DFT results

We ran DFT-r2SCAN on Ru2Al11Pb [P1, no. 1] (intermediate pair configuration) and found that its shortest Pb–Pb distance is 3.498 Å.